We ran r2SCAN on Mo diffusing by the vacancy mechanism in orthorhombic zirconium silicide (ZrSi2) [Cmcm] (substitutional on the Zr site, bound to V_Zr, lattice parameters c < a < b) and found that its q_Bader(Mo) at the transition state is 0.14 e, its magnetic moment of Mo at the transition state is 0 μ_B, its relaxation volume at the saddle point is 0.3 Å³ and its shortest Mo-Si interatomic distance at the saddle point is 2.36 angstrom.
We ran r2SCAN on r2SCAN+rVV10 geometries on a surface Mo atom (bonded to O and 10 Mo, and to N of the adsorbate; 1.0 Å below the adsorbate-free surface's top heavy atom) beside intact adsorbed Ti(NMe2)4 on O-covered Mo(110) (0.50 ML, threefold sites, 2×1) (surface coverage 0.89 nm⁻²) (remark: at best metastable, as a reacted form is lower) and found that its Mo Bader charge (ground state) is 0.56 e and its final-state Bader charge of Mo, including the core-hole charge is 0.12 e.